Computed values

[r2SCAN+rVV10] Ga₄Bi₃As (P-43m, cubic): magnitude of CQ(Bi) = 55.6 MHz, highest Bi NQR frequency = 9.26 MHz, main component Vzz of the EFG tensor at As = 0.00 ×10²¹ V/m²
[r²SCAN] CaZrSi₆O₁₅·2H₂O (C2/m, monoclinic): magnitude of CQ(Zr) = 37.4 MHz, highest Zr NQR frequency = 10.3 MHz
[r2SCAN+U] LiMnF₅ (Pmmn, orthorhombic): magnitude of CQ(Mn) = 86.9 MHz, highest Mn NQR frequency = 26.1 MHz
[r²SCAN] NaLi₂RhH₆ (P-3m1, trigonal): magnitude of CQ(H) = 0.071 MHz, highest H NQR frequency = 0.059 MHz
[r²SCAN] KSb(PO₄)₂ (R-3, rhombohedral): magnitude of CQ(Sb) = 13.4 MHz, highest Sb NQR frequency = 4.03 MHz, main component Vzz of the EFG tensor at P = -5.76 ×10²¹ V/m², EFG asymmetry (P) = 0.00
[r²SCAN] UNi₂Al₃ (P6/mmm, hexagonal): magnitude of CQ(Al) = 5.77 MHz, highest Al NQR frequency = 1.72 MHz
[r²SCAN] SrZnOSe (P6₃mc, hexagonal): magnitude of CQ(Zn) = 21.0 MHz, highest Zn NQR frequency = 6.30 MHz, main component Vzz of the EFG tensor at O = 5.53 ×10²¹ V/m², EFG asymmetry (O) = 0.00, magnitude of CQ(O) = 3.42 MHz, highest O NQR frequency = 1.03 MHz
[r²SCAN] LiSr₂Pt₄Ge₃ (P-4m2, tetragonal): magnitude of CQ(Sr) = 16.6 MHz, highest Sr NQR frequency = 2.77 MHz
[r2SCAN+rVV10] AuInBi (C2/m, monoclinic): magnitude of CQ(Bi) = 70.8 MHz, highest Bi NQR frequency = 11.8 MHz
[r²SCAN] Zr₄AlGe (I422, tetragonal): magnitude of CQ(Al) = 11.6 MHz, highest Al NQR frequency = 3.48 MHz, main component Vzz of the EFG tensor at Ge = 6.30 ×10²¹ V/m², EFG asymmetry (Ge) = 0.00, magnitude of CQ(Ge) = 29.9 MHz, highest Ge NQR frequency = 4.98 MHz
[r2SCAN+rVV10] ZnIn2Cl2F2 (C2/m): magnitude of CQ(In) = 107 MHz, highest In NQR frequency = 17.8 MHz, main component Vzz of the EFG tensor at Cl = -4.16 ×10²¹ V/m², EFG asymmetry (Cl) = 0.44, magnitude of CQ(Cl) = 8.21 MHz, highest Cl NQR frequency = 4.24 MHz
[r²SCAN] Ca2Ni4GeSb3 (P-4m2): magnitude of CQ(Ge) = 47.0 MHz, highest Ge NQR frequency = 7.83 MHz
[r2SCAN+rVV10] ZnTc₂O₈ (P-3m1, trigonal): magnitude of CQ(Tc) = 3.14 MHz, highest Tc NQR frequency = 0.524 MHz
[r²SCAN] PdSbAs2 (C2/m): magnitude of CQ(As) = 67.2 MHz, highest As NQR frequency = 35.2 MHz
[r²SCAN] Sr₂Cu₂Zn₃ (C2/m, monoclinic): magnitude of CQ(Cu) = 26.5 MHz, highest Cu NQR frequency = 13.4 MHz
[r2SCAN+rVV10] NaZnInCl₆ (P-31c, trigonal): magnitude of CQ(Zn) = 0.155 MHz, highest Zn NQR frequency = 0.046 MHz, main component Vzz of the EFG tensor at In = 1.02 ×10²¹ V/m², EFG asymmetry (In) = 0.00, magnitude of CQ(In) = 19.1 MHz, highest In NQR frequency = 3.18 MHz